Simulation summary

Q: What does r2SCAN+rVV10 give for polar orthorhombic (Pca21) HfO2 with Mg on 3.12% of the cation sites and compensating vacancies on 1.56% of the O sites (clamped to the polar phase's (001) plane at -3% biaxial strain, in its own lowest orientation, one quasi-random Hf31MgO63 cell)?
A: The effective coordination number of Mg is 5.6, the average bond distance of Mg to its bonded neighbors is 2.098 Å, the effective coordination number of Hf is 6.7, the average bond distance of Hf to its bonded neighbors is 2.118 Å, the effective coordination number of O is 3.4 and the average bond distance of O to its bonded neighbors is 2.117 Å.